Relaxed structures from a DFT study of an N vacancy near the interface of pseudomorphic Al0.5Ga0.5N on GaN(0001)

They can include metastable forms and reference structures, such as a clean host or a free molecule. Learned potentials proposed many of the starting structures, and made any amorphous part.

A periodic cell (Al40Ga120N159, charge +2, net moment 1 μB), relaxed in r2SCAN:
319
Lattice="12.7344 0 0 0 11.0283 0 0 0 25.6158" pbc="T T T"
N 0 1.839 0.73
N 3.181 1.837 0.685
N 6.369 1.839 0.73
N 9.548 1.837 0.684
N 1.589 4.595 0.687
N 4.777 4.597 0.733
N 7.957 4.594 0.684
N 11.143 4.596 0.729
N 3.185 7.353 0.735
N 6.364 7.351 0.687
N 9.552 7.354 0.729
N 12.732 7.351 0.687
N 1.593 10.11 0.733
N 4.772 10.108 0.687
N 7.96 10.111 0.729
N 11.14 10.109 0.684
Ga 1.595 0.924 1.343
Ga 4.77 0.918 1.33
Ga 7.964 0.923 1.343
Ga 11.136 0.917 1.331
Ga 0.002 3.679 1.343
Ga 3.178 3.673 1.33
Ga 6.373 3.679 1.343
Ga 9.545 3.673 1.331
Ga 1.585 6.43 1.333
Ga 4.78 6.436 1.345
Ga 7.954 6.43 1.33
Ga 11.145 6.436 1.343
Ga 3.188 9.194 1.345
Ga 6.363 9.188 1.33
Ga 9.555 9.194 1.343
Ga 12.727 9.188 1.33
N 1.592 0.922 3.304
N 4.774 0.92 3.296
N 7.961 0.921 3.304
N 11.139 0.918 3.296
N -0.001 3.677 3.304
N 3.181 3.674 3.297
N 6.37 3.677 3.304
N 9.548 3.675 3.296
N 1.589 6.432 3.305
N 4.777 6.434 3.313
N 7.958 6.431 3.296
N 11.142 6.434 3.304
N 3.185 9.192 3.313
N 6.367 9.19 3.296
N 9.552 9.191 3.304
N 12.73 9.19 3.297
Ga 3.184 1.837 3.923
Ga 6.369 1.838 3.92
Ga 9.551 1.84 3.924
Ga 12.73 1.838 3.92
Ga 1.59 4.59 3.917
Ga 4.776 4.589 3.913
Ga 7.961 4.595 3.924
Ga 11.139 4.594 3.92
Ga 3.182 7.352 3.916
Ga 6.374 7.355 3.917
Ga 9.549 7.353 3.92
Ga 12.728 7.355 3.917
Ga 1.585 10.113 3.913
Ga 4.781 10.114 3.917
Ga 7.96 10.111 3.919
Ga 11.14 10.112 3.923
N 3.183 1.837 5.89
N 6.368 1.838 5.888
N 9.55 1.839 5.889
N 12.731 1.838 5.888
N 1.589 4.588 5.889
N 4.776 4.587 5.886
N 7.96 4.596 5.89
N 11.141 4.596 5.888
N 3.183 7.352 5.912
N 6.374 7.356 5.888
N 9.55 7.354 5.887
N 12.727 7.355 5.888
N 1.584 10.114 5.886
N 4.781 10.115 5.888
N 7.959 10.11 5.886
N 11.141 10.111 5.889
Ga 1.587 0.926 6.508
Ga 4.778 0.926 6.508
Ga 7.961 0.919 6.51
Ga 11.139 0.919 6.511
Ga 3.183 3.672 6.506
Ga 6.374 3.672 6.508
Ga 9.55 3.674 6.511
Ga 12.725 3.672 6.509
Ga 1.568 6.421 6.468
Ga 4.798 6.42 6.466
Ga 7.966 6.431 6.509
Ga 11.134 6.431 6.509
Ga 3.182 9.217 6.466
Ga 6.374 9.194 6.506
Ga 9.55 9.191 6.51
Ga 12.727 9.194 6.507
N 1.591 0.919 8.479
N 4.774 0.92 8.476
N 7.958 0.919 8.477
N 11.141 0.919 8.475
N 3.183 3.675 8.476
N 6.366 3.677 8.479
N 9.55 3.677 8.476
N 12.733 3.677 8.479
N 1.578 6.426 8.479
N 4.788 6.425 8.48
N 7.958 6.433 8.476
N 11.142 6.433 8.479
N 3.182 9.207 8.48
N 6.367 9.191 8.475
N 9.55 9.191 8.477
N 12.733 9.191 8.475
Ga 3.184 7.353 8.808
Ga 3.184 1.835 9.101
Ga 6.371 1.836 9.099
Ga 9.551 1.84 9.103
Ga 12.727 1.836 9.099
Ga 1.591 4.579 9.093
Ga 4.775 4.576 9.095
Ga 7.963 4.595 9.101
Ga 11.137 4.593 9.104
Ga 6.384 7.362 9.092
Ga 9.549 7.355 9.099
Ga 12.719 7.362 9.093
Ga 1.573 10.117 9.095
Ga 4.792 10.119 9.092
Ga 7.963 10.113 9.104
Ga 11.137 10.114 9.102
N 3.185 1.839 11.064
N 6.364 1.833 11.064
N 9.552 1.839 11.062
N 12.73 1.834 11.064
N 1.603 4.597 11.058
N 4.763 4.592 11.062
N 7.959 4.599 11.063
N 11.14 4.596 11.069
N 0.008 7.362 11.057
N 6.363 7.362 11.056
N 9.547 7.358 11.064
N 1.583 10.1 11.062
N 4.78 10.102 11.056
N 7.953 10.107 11.068
N 11.146 10.11 11.062
Ga 1.584 0.943 11.707
Ga 4.78 0.941 11.719
Ga 7.966 0.918 11.703
Ga 11.133 0.917 11.714
Ga 3.18 3.664 11.726
Ga 6.39 3.659 11.705
Ga 9.547 3.67 11.713
Ga 12.712 3.659 11.707
Ga 7.981 6.426 11.717
Ga 11.118 6.427 11.707
Ga 6.378 9.197 11.725
Ga 9.55 9.198 11.704
Ga 12.717 9.197 11.725
Ga 1.439 6.346 11.774
Ga 4.924 6.348 11.759
Ga 3.183 9.36 11.759
N 1.622 0.933 13.65
N 0.033 3.695 13.649
N 6.394 3.696 13.649
N 11.175 6.453 13.649
N 4.743 0.897 13.673
N 7.989 0.939 13.65
N 11.11 0.902 13.674
N 3.151 3.654 13.678
N 9.518 3.661 13.674
N 1.559 6.414 13.68
N 7.924 6.417 13.672
N 4.803 6.452 13.653
N 3.213 9.206 13.654
N 6.336 9.173 13.677
N 9.581 9.209 13.651
N 12.701 9.173 13.678
Al 3.182 1.83 14.274
Ga 6.373 1.837 14.286
Al 9.55 1.84 14.268
Ga 12.729 1.837 14.286
Al 1.591 4.573 14.284
Ga 4.774 4.573 14.298
Al 7.96 4.595 14.27
Ga 11.139 4.595 14.285
Ga 3.183 7.352 14.288
Al 6.382 7.364 14.281
Ga 9.551 7.358 14.285
Al 12.715 7.364 14.284
Ga 1.571 10.118 14.299
Al 4.793 10.115 14.282
Ga 7.966 10.116 14.285
Al 11.135 10.114 14.271
N 3.149 1.818 16.158
N 9.516 1.819 16.155
N 0.029 1.855 16.232
N 6.394 1.855 16.231
N 1.558 4.576 16.161
N 4.803 4.613 16.234
N 7.923 4.576 16.156
N 11.171 4.612 16.231
N 6.331 7.332 16.158
N 12.701 7.332 16.16
N 3.212 7.369 16.223
N 9.579 7.369 16.231
N 1.621 10.125 16.234
N 4.739 10.089 16.159
N 7.986 10.126 16.232
N 11.108 10.09 16.157
Al 1.595 0.924 16.813
Ga 4.766 0.916 16.819
Al 7.963 0.922 16.809
Ga 11.131 0.915 16.815
Al 0 3.678 16.812
Ga 3.173 3.668 16.822
Al 6.374 3.678 16.812
Ga 9.54 3.67 16.814
Ga 1.58 6.427 16.821
Al 4.78 6.436 16.814
Ga 7.951 6.426 16.817
Al 11.143 6.434 16.812
Al 3.187 9.194 16.814
Ga 6.36 9.187 16.82
Al 9.554 9.193 16.81
Ga 12.72 9.187 16.821
N 1.625 0.939 18.697
N 7.992 0.939 18.695
N 0.034 3.696 18.696
N 6.4 3.697 18.696
N 4.807 6.454 18.696
N 11.176 6.453 18.696
N 3.217 9.209 18.696
N 9.584 9.21 18.695
N 4.742 0.9 18.766
N 11.109 0.9 18.765
N 3.15 3.657 18.767
N 9.517 3.658 18.764
N 1.559 6.415 18.766
N 7.925 6.415 18.765
N 6.333 9.171 18.766
N 12.701 9.171 18.767
Ga 0.006 1.842 19.346
Al 3.177 1.834 19.345
Ga 6.374 1.842 19.346
Al 9.544 1.836 19.341
Al 1.585 4.592 19.345
Ga 4.782 4.599 19.347
Al 7.953 4.592 19.343
Ga 11.148 4.599 19.345
Al 6.361 7.349 19.344
Al 12.727 7.349 19.345
Ga 3.19 7.357 19.349
Ga 9.557 7.357 19.345
Ga 1.598 10.114 19.348
Al 4.769 10.106 19.344
Ga 7.966 10.114 19.345
Al 11.135 10.107 19.343
N 3.147 1.818 21.231
N 9.514 1.818 21.228
N 1.555 4.575 21.231
N 7.922 4.575 21.229
N 6.33 7.332 21.23
N 12.698 7.332 21.23
N 4.738 10.088 21.23
N 11.106 10.089 21.23
N 0.03 1.856 21.3
N 6.397 1.856 21.299
N 4.805 4.614 21.3
N 11.173 4.613 21.299
N 3.213 7.37 21.302
N 9.581 7.37 21.299
N 1.622 10.127 21.301
N 7.989 10.127 21.299
Al 1.595 0.922 21.873
Ga 4.765 0.914 21.872
Al 7.963 0.922 21.872
Ga 11.132 0.914 21.871
Al 0.003 3.679 21.873
Ga 3.173 3.671 21.873
Al 6.371 3.679 21.873
Ga 9.54 3.671 21.871
Ga 1.581 6.428 21.874
Al 4.779 6.436 21.875
Ga 7.949 6.428 21.872
Al 11.146 6.436 21.873
Al 3.187 9.193 21.875
Ga 6.357 9.185 21.872
Al 9.554 9.193 21.872
Ga 12.724 9.185 21.873
N 1.627 0.94 23.766
N 4.74 0.899 23.829
N 7.994 0.94 23.764
N 11.107 0.899 23.827
N 0.035 3.697 23.766
N 3.148 3.657 23.83
N 6.402 3.697 23.765
N 9.515 3.656 23.827
N 1.557 6.414 23.83
N 7.923 6.414 23.828
N 4.81 6.454 23.767
N 11.178 6.454 23.765
N 3.218 9.211 23.768
N 6.332 9.171 23.829
N 9.586 9.211 23.764
N 12.7 9.171 23.829
Ga 0.004 1.841 24.391
Al 3.18 1.836 24.4
Ga 6.372 1.841 24.391
Al 9.547 1.837 24.4
Al 1.588 4.594 24.402
Ga 4.78 4.598 24.393
Al 7.956 4.594 24.4
Ga 11.146 4.598 24.391
Ga 3.188 7.355 24.395
Al 6.364 7.351 24.401
Ga 9.555 7.356 24.391
Al 12.73 7.351 24.401
Ga 1.596 10.112 24.393
Al 4.772 10.108 24.401
Ga 7.963 10.113 24.391
Al 11.138 10.108 24.4

A periodic cell (Al40Ga120N159, net moment 1 μB), relaxed in r2SCAN:
319
Lattice="12.7344 0 0 0 11.0283 0 0 0 25.6158" pbc="T T T"
N 0 1.847 0.727
N 3.181 1.845 0.68
N 6.37 1.847 0.727
N 9.549 1.843 0.682
N 1.589 4.6 0.682
N 4.777 4.602 0.727
N 7.957 4.601 0.683
N 11.144 4.603 0.729
N 3.185 7.359 0.727
N 6.366 7.356 0.681
N 9.552 7.359 0.729
N 12.732 7.356 0.681
N 1.592 10.117 0.727
N 4.774 10.114 0.681
N 7.961 10.116 0.727
N 11.14 10.114 0.681
Ga 1.596 0.93 1.346
Ga 4.77 0.924 1.334
Ga 7.964 0.928 1.35
Ga 11.136 0.922 1.338
Ga 3.178 3.681 1.339
Ga 9.545 3.68 1.34
Ga 1.585 6.437 1.337
Ga 4.781 6.443 1.349
Ga 7.954 6.437 1.34
Ga 3.188 9.2 1.347
Ga 6.363 9.192 1.336
Ga 12.727 9.192 1.336
Ga 0.005 3.687 1.352
Ga 6.372 3.687 1.351
Ga 11.147 6.443 1.353
Ga 9.556 9.199 1.351
N 1.592 0.935 3.299
N 4.774 0.933 3.292
N 7.961 0.93 3.304
N 11.14 0.928 3.297
N 0.002 3.691 3.308
N 3.181 3.689 3.3
N 6.368 3.691 3.307
N 9.549 3.685 3.3
N 1.59 6.443 3.297
N 4.777 6.446 3.304
N 7.957 6.443 3.301
N 11.145 6.445 3.309
N 3.185 9.204 3.302
N 6.368 9.197 3.294
N 9.552 9.2 3.307
N 12.729 9.196 3.295
Ga 9.552 1.849 3.938
Ga 3.184 1.851 3.932
Ga 6.367 1.85 3.931
Ga 12.732 1.85 3.932
Ga 1.593 4.61 3.942
Ga 4.774 4.609 3.938
Ga 7.96 4.607 3.941
Ga 11.141 4.606 3.938
Ga 0.003 7.362 3.942
Ga 3.183 7.363 3.928
Ga 6.367 7.362 3.94
Ga 9.55 7.361 3.939
Ga 1.585 10.123 3.921
Ga 4.781 10.124 3.924
Ga 7.959 10.118 3.933
Ga 11.143 10.119 3.937
N 3.184 1.854 5.887
N 6.37 1.856 5.889
N 9.551 1.851 5.895
N 12.731 1.856 5.889
N 1.593 4.619 5.903
N 4.773 4.617 5.899
N 7.96 4.61 5.898
N 11.141 4.61 5.896
N 0.007 7.361 5.902
N 3.184 7.375 5.886
N 6.363 7.362 5.9
N 9.551 7.362 5.899
N 1.58 10.13 5.874
N 4.787 10.131 5.876
N 7.96 10.121 5.891
N 11.142 10.121 5.894
Ga 1.589 0.937 6.518
Ga 4.778 0.938 6.518
Ga 7.958 0.931 6.526
Ga 11.143 0.931 6.527
Ga 0 3.693 6.529
Ga 3.184 3.69 6.527
Ga 6.366 3.693 6.528
Ga 9.551 3.688 6.53
Ga 7.956 6.447 6.536
Ga 11.146 6.446 6.537
Ga 1.606 6.457 6.544
Ga 4.763 6.456 6.539
Ga 0 9.201 6.525
Ga 3.184 9.224 6.485
Ga 6.368 9.202 6.524
Ga 9.55 9.201 6.529
N 3.184 9.274 8.421
N 1.585 0.945 8.475
N 4.781 0.947 8.472
N 7.957 0.928 8.485
N 11.143 0.928 8.483
N 0.003 3.697 8.487
N 3.183 3.688 8.48
N 6.363 3.697 8.486
N 9.55 3.687 8.487
N 7.95 6.448 8.496
N 11.153 6.447 8.5
N 1.629 6.468 8.518
N 4.746 6.464 8.512
N 0 9.196 8.482
N 6.368 9.197 8.48
N 9.55 9.198 8.487
Ga 9.551 1.845 9.117
Ga 3.184 1.85 9.11
Ga 6.367 1.856 9.118
Ga 12.731 1.854 9.118
Ga 1.601 4.612 9.121
Ga 4.765 4.611 9.121
Ga 7.958 4.607 9.12
Ga 11.142 4.604 9.124
Ga 0.022 7.361 9.139
Ga 6.351 7.362 9.136
Ga 9.55 7.359 9.126
Ga 1.582 10.137 9.097
Ga 4.787 10.14 9.095
Ga 7.957 10.115 9.118
Ga 11.145 10.115 9.117
Ga 3.192 7.476 9.16
N 4.79 10.117 11.05
N 3.184 1.824 11.065
N 6.365 1.834 11.076
N 9.552 1.831 11.073
N 12.729 1.825 11.077
N 1.591 4.561 11.07
N 4.765 4.569 11.074
N 7.957 4.593 11.075
N 11.14 4.588 11.082
N 0.08 7.324 11.097
N 6.289 7.326 11.094
N 9.547 7.338 11.086
N 1.583 10.104 11.056
N 7.952 10.092 11.077
N 11.149 10.091 11.073
Ga 3.192 9.126 11.572
Ga 1.595 0.909 11.701
Ga 4.771 0.913 11.712
Ga 7.957 0.909 11.703
Ga 11.14 0.904 11.714
Ga 3.178 3.651 11.717
Ga 6.368 3.673 11.708
Ga 9.546 3.671 11.718
Ga 12.729 3.664 11.71
Ga 4.641 6.396 11.744
Ga 7.928 6.426 11.72
Ga 11.169 6.425 11.71
Ga 0.01 9.17 11.714
Ga 6.353 9.173 11.711
Ga 9.551 9.181 11.707
Ga 1.712 6.38 11.766
N 3.215 9.162 13.576
N 1.624 0.919 13.653
N 4.74 0.884 13.676
N 7.988 0.926 13.656
N 11.109 0.888 13.68
N 3.149 3.64 13.686
N 9.517 3.648 13.684
N 0.029 3.677 13.663
N 6.395 3.681 13.661
N 1.549 6.391 13.729
N 4.808 6.433 13.693
N 7.924 6.404 13.684
N 11.172 6.44 13.661
N 6.336 9.159 13.676
N 9.581 9.198 13.659
N 12.701 9.158 13.679
Ga 1.603 10.082 14.246
Al 4.765 10.084 14.233
Ga 0 1.82 14.275
Al 3.182 1.82 14.263
Ga 6.365 1.823 14.274
Al 9.549 1.827 14.262
Al 1.588 4.57 14.281
Ga 4.772 4.573 14.287
Al 7.956 4.584 14.266
Ga 11.142 4.584 14.279
Ga 3.179 7.335 14.284
Al 6.368 7.342 14.265
Ga 9.549 7.342 14.273
Al 12.728 7.341 14.27
Ga 7.957 10.099 14.273
Al 11.142 10.098 14.262
N 4.732 10.073 16.137
N 0.028 1.841 16.234
N 3.149 1.806 16.157
N 6.393 1.842 16.233
N 9.515 1.809 16.158
N 1.557 4.558 16.172
N 4.802 4.598 16.242
N 7.923 4.565 16.161
N 11.17 4.602 16.237
N 6.334 7.324 16.161
N 12.696 7.324 16.165
N 3.21 7.361 16.241
N 9.578 7.359 16.233
N 1.626 10.111 16.214
N 7.985 10.116 16.232
N 11.108 10.08 16.158
Al 1.595 0.906 16.792
Ga 4.764 0.897 16.796
Al 7.961 0.911 16.798
Ga 11.132 0.903 16.803
Al 0.001 3.665 16.804
Ga 3.174 3.656 16.811
Al 6.37 3.666 16.802
Ga 9.54 3.661 16.805
Ga 1.579 6.417 16.804
Al 4.778 6.426 16.799
Ga 7.949 6.419 16.805
Al 11.143 6.426 16.802
Al 3.185 9.182 16.8
Ga 6.353 9.177 16.797
Al 9.553 9.183 16.798
Ga 12.727 9.177 16.799
N 1.625 0.929 18.688
N 7.992 0.932 18.692
N 0.032 3.687 18.697
N 6.401 3.688 18.695
N 4.809 6.446 18.694
N 11.175 6.446 18.695
N 3.217 9.205 18.693
N 9.584 9.203 18.692
N 4.741 0.89 18.758
N 11.108 0.893 18.763
N 3.15 3.648 18.768
N 9.516 3.65 18.764
N 1.557 6.407 18.764
N 7.925 6.408 18.764
N 6.331 9.166 18.759
N 12.702 9.166 18.76
Ga 0.006 1.833 19.333
Al 3.177 1.826 19.331
Ga 6.372 1.834 19.332
Al 9.544 1.829 19.333
Al 1.585 4.585 19.333
Ga 4.782 4.592 19.334
Al 7.953 4.586 19.334
Ga 11.148 4.592 19.335
Ga 3.189 7.35 19.333
Al 6.36 7.344 19.331
Al 12.728 7.344 19.331
Ga 9.556 7.35 19.334
Ga 1.598 10.107 19.334
Al 4.769 10.1 19.333
Ga 7.964 10.107 19.331
Al 11.136 10.1 19.331
N 3.147 1.813 21.224
N 9.514 1.815 21.225
N 1.555 4.571 21.225
N 7.922 4.572 21.226
N 6.33 7.329 21.224
N 12.697 7.329 21.224
N 4.739 10.086 21.225
N 11.106 10.085 21.224
N 0.03 1.853 21.295
N 6.397 1.853 21.294
N 4.806 4.611 21.296
N 11.172 4.61 21.296
N 3.213 7.368 21.295
N 9.58 7.368 21.296
N 1.622 10.124 21.295
N 7.989 10.124 21.294
Al 1.595 0.919 21.866
Ga 4.765 0.911 21.864
Al 7.962 0.919 21.865
Ga 11.132 0.911 21.864
Al 0.003 3.676 21.866
Ga 3.173 3.668 21.863
Al 6.37 3.676 21.865
Ga 9.54 3.668 21.865
Ga 1.581 6.426 21.864
Al 4.779 6.434 21.865
Ga 7.949 6.426 21.864
Al 11.146 6.434 21.866
Al 3.187 9.19 21.866
Ga 6.357 9.183 21.864
Al 9.554 9.191 21.865
Ga 12.724 9.182 21.864
N 1.627 0.942 23.761
N 4.74 0.901 23.823
N 7.994 0.941 23.76
N 11.107 0.901 23.823
N 0.035 3.699 23.76
N 3.148 3.658 23.822
N 6.403 3.699 23.76
N 9.515 3.658 23.825
N 1.556 6.415 23.823
N 7.924 6.415 23.823
N 4.811 6.456 23.76
N 11.177 6.456 23.761
N 3.219 9.213 23.76
N 6.332 9.172 23.823
N 9.586 9.212 23.76
N 12.699 9.172 23.823
Ga 0.003 1.843 24.391
Al 3.18 1.84 24.398
Ga 6.372 1.843 24.391
Al 9.547 1.839 24.399
Al 1.588 4.596 24.398
Ga 4.78 4.6 24.391
Al 7.955 4.596 24.4
Ga 11.147 4.6 24.392
Ga 3.188 7.357 24.39
Al 6.364 7.352 24.399
Ga 9.555 7.357 24.392
Al 12.73 7.352 24.399
Ga 1.596 10.114 24.39
Al 4.772 10.11 24.398
Ga 7.964 10.114 24.391
Al 11.139 10.11 24.399

A periodic cell (Al40Ga120N159, charge -1), relaxed in r2SCAN:
319
Lattice="12.7344 0 0 0 11.0283 0 0 0 25.6158" pbc="T T T"
N 9.549 1.847 0.68
N -0.001 1.851 0.723
N 3.182 1.85 0.675
N 6.371 1.851 0.723
N 1.59 4.604 0.677
N 4.777 4.606 0.723
N 7.958 4.604 0.681
N 11.144 4.606 0.727
N 3.185 7.362 0.721
N 6.367 7.358 0.676
N 9.553 7.362 0.726
N 12.731 7.358 0.676
N 1.591 10.12 0.722
N 4.776 10.118 0.676
N 7.962 10.12 0.723
N 11.139 10.117 0.678
Ga 1.596 0.936 1.343
Ga 4.771 0.929 1.331
Ga 11.137 0.925 1.339
Ga 3.178 3.686 1.34
Ga 9.545 3.683 1.343
Ga 1.586 6.44 1.337
Ga 4.781 6.446 1.349
Ga 7.954 6.44 1.343
Ga 3.189 9.204 1.345
Ga 6.364 9.194 1.334
Ga 12.726 9.194 1.335
Ga 7.965 0.932 1.351
Ga 0.006 3.692 1.354
Ga 6.372 3.692 1.353
Ga 11.148 6.447 1.356
Ga 9.556 9.202 1.353
N 1.592 0.945 3.291
N 4.775 0.943 3.283
N 7.961 0.936 3.303
N 11.14 0.933 3.295
N 0.003 3.7 3.306
N 3.181 3.699 3.297
N 6.368 3.699 3.306
N 9.549 3.692 3.3
N 7.957 6.449 3.301
N 1.59 6.451 3.292
N 4.778 6.453 3.299
N 11.145 6.452 3.309
N 3.186 9.213 3.295
N 6.371 9.201 3.288
N 9.553 9.205 3.306
N 12.727 9.2 3.288
Ga 3.185 1.86 3.932
Ga 6.368 1.859 3.934
Ga 9.552 1.855 3.943
Ga 12.732 1.859 3.935
Ga 4.774 4.619 3.946
Ga 7.96 4.615 3.948
Ga 11.142 4.614 3.945
Ga 0.005 7.367 3.949
Ga 3.183 7.371 3.93
Ga 6.365 7.367 3.947
Ga 9.55 7.366 3.947
Ga 1.582 10.132 3.914
Ga 4.786 10.134 3.917
Ga 7.959 10.124 3.938
Ga 11.143 10.125 3.941
Ga 1.594 4.621 3.95
N 3.184 1.866 5.881
N 6.373 1.869 5.886
N 9.552 1.859 5.896
N 12.729 1.869 5.886
N 1.595 4.634 5.905
N 4.773 4.632 5.901
N 7.961 4.621 5.901
N 11.141 4.62 5.899
N 0.011 7.368 5.903
N 3.184 7.391 5.876
N 6.36 7.369 5.901
N 9.552 7.368 5.904
N 1.569 10.147 5.855
N 4.799 10.147 5.857
N 7.961 10.128 5.891
N 11.142 10.128 5.894
Ga 1.588 0.948 6.518
Ga 4.779 0.949 6.518
Ga 7.957 0.939 6.532
Ga 11.145 0.939 6.533
Ga 0.003 3.706 6.537
Ga 3.184 3.702 6.535
Ga 6.364 3.706 6.536
Ga 9.551 3.698 6.538
Ga 0.002 9.208 6.53
Ga 3.184 9.249 6.464
Ga 6.367 9.208 6.53
Ga 9.551 9.208 6.537
Ga 1.618 6.475 6.57
Ga 4.753 6.474 6.566
Ga 7.952 6.458 6.551
Ga 11.151 6.457 6.551
N 3.184 9.343 8.362
N 7.957 0.933 8.488
N 11.144 0.933 8.486
N 1.579 0.97 8.467
N 4.788 0.971 8.464
N 0.003 3.711 8.487
N 3.183 3.699 8.48
N 6.363 3.712 8.487
N 9.551 3.693 8.492
N 1.651 6.49 8.53
N 4.724 6.487 8.526
N 7.944 6.459 8.507
N 11.159 6.458 8.511
N 0.001 9.2 8.481
N 6.367 9.2 8.48
N 9.551 9.202 8.491
Ga 9.552 1.849 9.124
Ga 3.184 1.862 9.111
Ga 6.369 1.87 9.124
Ga 12.73 1.869 9.125
Ga 1.607 4.633 9.135
Ga 4.76 4.632 9.135
Ga 7.957 4.615 9.129
Ga 11.145 4.613 9.133
Ga 9.55 7.363 9.139
Ga 7.953 10.115 9.125
Ga 11.149 10.116 9.123
Ga 1.583 10.158 9.088
Ga 4.786 10.161 9.085
Ga 0.045 7.363 9.164
Ga 6.327 7.363 9.163
Ga 3.192 7.58 9.246
N 1.565 10.131 11.043
N 4.808 10.142 11.037
N 3.184 1.812 11.063
N 6.378 1.828 11.079
N 9.552 1.825 11.079
N 12.717 1.821 11.081
N 1.578 4.518 11.073
N 4.779 4.523 11.078
N 7.961 4.59 11.082
N 11.138 4.586 11.088
N 0.125 7.302 11.119
N 6.244 7.302 11.117
N 9.547 7.326 11.096
N 7.951 10.076 11.082
N 11.15 10.077 11.077
Ga 3.191 9.082 11.435
Ga 1.591 0.907 11.698
Ga 4.776 0.911 11.708
Ga 7.957 0.895 11.702
Ga 11.141 0.89 11.713
Ga 3.178 3.634 11.715
Ga 6.373 3.663 11.712
Ga 9.547 3.669 11.721
Ga 12.725 3.656 11.714
Ga 7.904 6.425 11.722
Ga 11.195 6.426 11.713
Ga 0.03 9.154 11.709
Ga 6.334 9.155 11.705
Ga 9.552 9.169 11.708
Ga 1.843 6.329 11.803
Ga 4.509 6.34 11.788
N 3.216 9.137 13.53
N 1.624 0.909 13.656
N 4.74 0.874 13.678
N 7.99 0.914 13.659
N 11.108 0.876 13.684
N 3.148 3.626 13.694
N 9.517 3.638 13.69
N 0.026 3.663 13.672
N 6.4 3.665 13.67
N 4.823 6.408 13.744
N 7.927 6.394 13.691
N 11.171 6.43 13.668
N 6.337 9.147 13.678
N 12.702 9.147 13.681
N 9.581 9.188 13.665
N 1.536 6.368 13.776
Ga 1.62 10.059 14.218
Al 4.752 10.062 14.207
Ga 0.001 1.806 14.273
Al 3.182 1.809 14.26
Ga 6.364 1.809 14.271
Al 9.549 1.816 14.26
Al 1.585 4.556 14.291
Ga 4.775 4.557 14.296
Al 7.955 4.575 14.266
Ga 11.144 4.575 14.278
Ga 3.18 7.321 14.271
Al 6.368 7.328 14.267
Ga 9.55 7.33 14.269
Al 12.731 7.327 14.27
Ga 7.953 10.086 14.268
Al 11.146 10.085 14.258
N 4.729 10.061 16.127
N 0.027 1.83 16.237
N 3.149 1.794 16.16
N 6.394 1.831 16.236
N 9.516 1.801 16.16
N 1.557 4.541 16.187
N 7.923 4.557 16.166
N 11.17 4.593 16.243
N 6.34 7.318 16.171
N 12.691 7.318 16.173
N 3.21 7.354 16.246
N 9.578 7.35 16.236
N 1.629 10.1 16.205
N 7.986 10.108 16.234
N 11.108 10.072 16.159
N 4.802 4.581 16.258
Al 1.596 0.892 16.784
Ga 4.764 0.883 16.786
Al 7.961 0.902 16.794
Ga 11.132 0.894 16.799
Ga 3.175 3.642 16.812
Al 0 3.653 16.805
Al 6.37 3.655 16.802
Ga 9.541 3.654 16.802
Ga 1.58 6.409 16.791
Al 4.778 6.417 16.788
Ga 7.95 6.412 16.803
Al 11.143 6.419 16.801
Al 3.185 9.171 16.792
Ga 6.351 9.17 16.789
Al 9.553 9.174 16.793
Ga 12.731 9.171 16.79
N 1.625 0.922 18.686
N 7.993 0.926 18.692
N 0.03 3.68 18.7
N 6.403 3.68 18.698
N 4.809 6.439 18.691
N 11.174 6.439 18.698
N 3.217 9.2 18.691
N 9.584 9.197 18.692
N 4.742 0.883 18.756
N 11.107 0.887 18.763
N 3.15 3.639 18.773
N 9.517 3.644 18.766
N 1.557 6.4 18.763
N 7.926 6.401 18.767
N 6.331 9.162 18.758
N 12.703 9.162 18.759
Ga 0.007 1.826 19.328
Al 3.178 1.818 19.326
Ga 6.372 1.826 19.327
Al 9.545 1.823 19.329
Al 1.585 4.58 19.328
Ga 4.782 4.587 19.328
Al 7.954 4.58 19.331
Ga 11.147 4.586 19.332
Ga 3.189 7.343 19.323
Al 6.36 7.338 19.324
Ga 9.556 7.345 19.331
Al 12.729 7.338 19.325
Ga 1.598 10.1 19.328
Al 4.769 10.094 19.328
Ga 7.963 10.1 19.326
Al 11.137 10.094 19.326
N 3.147 1.808 21.222
N 9.514 1.811 21.224
N 1.554 4.568 21.223
N 7.923 4.568 21.225
N 6.331 7.326 21.221
N 12.697 7.326 21.221
N 4.739 10.082 21.223
N 11.106 10.082 21.221
N 0.031 1.849 21.293
N 6.397 1.849 21.293
N 4.806 4.607 21.293
N 11.172 4.607 21.296
N 3.214 7.365 21.29
N 9.581 7.365 21.295
N 1.622 10.121 21.293
N 7.989 10.121 21.292
Al 1.595 0.916 21.862
Ga 4.766 0.908 21.86
Al 7.962 0.916 21.861
Ga 11.133 0.908 21.86
Al 0.003 3.673 21.862
Ga 3.174 3.665 21.857
Al 6.37 3.674 21.861
Ga 9.541 3.666 21.863
Ga 1.582 6.423 21.858
Al 4.778 6.431 21.859
Ga 7.949 6.423 21.86
Al 11.146 6.431 21.862
Al 3.187 9.187 21.86
Ga 6.358 9.18 21.859
Al 9.554 9.188 21.861
Ga 12.724 9.179 21.859
N 1.627 0.942 23.757
N 4.741 0.902 23.82
N 7.995 0.941 23.757
N 11.107 0.901 23.82
N 0.035 3.699 23.757
N 3.148 3.659 23.817
N 6.403 3.699 23.757
N 9.516 3.658 23.823
N 1.556 6.415 23.818
N 7.924 6.415 23.82
N 4.811 6.456 23.755
N 11.178 6.455 23.758
N 3.219 9.213 23.756
N 6.333 9.172 23.819
N 9.586 9.212 23.757
N 12.698 9.172 23.82
Ga 0.003 1.844 24.389
Al 3.18 1.841 24.395
Ga 6.373 1.844 24.388
Al 9.547 1.839 24.398
Al 1.588 4.596 24.395
Ga 4.78 4.6 24.388
Al 7.956 4.596 24.399
Ga 11.147 4.601 24.391
Ga 3.188 7.357 24.387
Al 6.364 7.352 24.396
Ga 9.555 7.357 24.391
Al 12.73 7.352 24.396
Ga 1.596 10.114 24.387
Al 4.772 10.11 24.395
Ga 7.964 10.114 24.389
Al 11.138 10.11 24.397
